Simulation summary

Q: What does DFT-PBEsol give for Ge<sub>2</sub>SiTi<sub>3</sub>Zr<sub>3</sub> (P-62m, no. 189)?
A: The heat of formation is -0.85 eV per atom.